DFT results

r2SCAN+rVV10 run on ordered ZnTe0.75Se0.25 [P-43m] finished: vibrational free energy at 50 K = 24 meV atom⁻¹, vibrational free energy at 100 K = 18 meV atom⁻¹, vibrational free energy at 200 K = -6 meV atom⁻¹, vibrational free energy at 298 K = -42 meV atom⁻¹, vibrational free energy at 600 K = -196 meV atom⁻¹, vibrational free energy at 1000 K = -459 meV atom⁻¹